Calculated properties

With r²SCAN, for its lowest face, we obtain for B8BiSc3Ta2Tl [P3m1] a specific surface energy of 0.13 J m⁻² and a work function of 4.35 eV.